Calculated properties

compound	system	functional	H-Al Mayer bond order (additional bond between the two reactants)	total Hirshfeld charge on the first reactant's atoms [e]
the product complex of the gas-phase ligand exchange TiHI3 + AlH3 → TiH2I2 + AlH2I	singlet	ωB97X-D3(BJ)	0.59	-0.13